Simulation summary

PBE gives TaNiGe2Si2 (F222) a formation energy of 0.03 eV/atom.
PBE+U gives EuMn2C2 (Fddd) a formation energy of -0.04 eV/atom.